[GGA-PBEsol] SnZn6O8 in Fm-3m, no. 225 (remark: doubtful: two programs disagree under PBEsol): calculated band gap = 1.0 eV